When GaInN$_2$(110) in I$\bar{4}$2d, tetragonal is calculated with r²SCAN+rVV10, the electron affinity E$_{ea}$ calculated with a semilocal XC functional is 4.90 eV and the depth of the valence band maximum below the vacuum level in semilocal DFT is 5.67 eV. We ran r²SCAN+rVV10 on Ca$_2$O$_7$Ru$_2$ in Fd$\bar{3}$m, cubic and found that its bulk modulus B is 172 GPa. When AlGe$_2$O$_{18}$Sr$_6$TaZr$_2$ in I4/m, tetragonal is calculated with r²SCAN, the net magnetic moment μ is 0.00 Bohr magnetons per atom. We ran r²SCAN+rVV10 on H$_4$O$_{21}$Se$_4$Sm$_4$ in P1, triclinic and found that its modulus of rigidity is 27 GPa and its elastic modulus (E) is 68 GPa. When N$_{29}$Ta$_{18}$ in Amm2, orthorhombic is calculated with r²SCAN, the modulus of rigidity is 99 GPa and the elastic modulus (E) is 261 GPa. We ran r²SCAN on LaMgSn(013) in Pnma, orthorhombic and found that its surface formation energy is 0.86 J m⁻². We ran HSE06 on AlCuMg$_2$Te$_4$ in Pc, monoclinic and found that its calculated band gap is 2.60 eV. When LiMnS$_2$ in C2/m, monoclinic is calculated with r²SCAN, the formation energy from the elements is -1.15 eV/atom.